Computed values

r2SCAN predicts that a defect pair of a F-on-O substitution and a Ti-on-Hf substitution in zircon-type hafnium(IV) silicate (charge -1, Cs symmetry, atom: the defect's F, with 1 Si and 1 Hf as neighbours) has a bond angle Si-F-Hf of 169 degrees.